Computed values

| Formula | Space group | Functional | Average volume per atom [A^3/atom] |
|---|---|---|---|
| CuGaAl | No. 129 | SevenNet-0 (machine-learned potential) | 16.2 |
| ZrNb$_2$N | No. 129 | r²SCAN+D3(BJ)-ATM | 15.3 |
| PtZnCo$_7$ | No. 44 | PBEsol | 11.2 |
| Pt$_8$Sn | No. 139 | PBEsol | 15.4 |